Computed values

Formula, Symmetry, Theory, Result
HfNbB4, "P6/mmm, no. 191", r²SCAN, imaginary part of the dielectric constant due to interband transitions at 0.5 eV 25; imaginary part of the dielectric constant due to interband transitions at 0.75 eV 22; imaginary part of the dielectric constant due to interband transitions at 1 eV 31; imaginary part of the dielectric constant due to interband transitions at 1.25 eV 28; imaginary part of the dielectric constant due to interband transitions at 1.5 eV 20; imaginary part of the dielectric constant due to interband transitions at 2 eV 16
Cs2Mn3S4, "Ibam, no. 72", r²SCAN+rVV10, nearest-neighbour Mn–S distance 2.39 angstrom; nearest-neighbour Cs–S distance 3.55 angstrom
Y2MgAu3Al4, P-4m2, r²SCAN, 11 component of the elastic stiffness tensor in Voigt notation 137 GPa; 12 component of the elastic stiffness tensor in Voigt notation 69.5 GPa; 13 component of the elastic stiffness tensor in Voigt notation 84.6 GPa; 33 component of the elastic stiffness tensor in Voigt notation 135 GPa; 44 component of the elastic stiffness tensor in Voigt notation 48.1 GPa; 66 component of the elastic stiffness tensor in Voigt notation 46.5 GPa
Li2IrAgH6, "P-3m1, no. 164", r²SCAN, average volume per atom 10.7 Å³ per atom